First-principles data

Task: estimate the AM05 result for hexagonal C1 Ta1 Ti2 (#194) (at 20 GPa).
Answer: calculated band gap 0.00 eV

Q: What does PBEsol+DMFT give for orthorhombic Ga3 Ni5 (#65)?
A: The calculated band gap is 0.00 eV.

Task: estimate the HSE06 result for monoclinic O7 Pb1 Ti3 (#11) (-3% axial strain along [100] at fixed cross-section).
Answer: calculated band gap 3.25 eV

Task: estimate the LDA result for rhombohedral Y2 Zn17 (#166).
Answer: calculated band gap 0.00 eV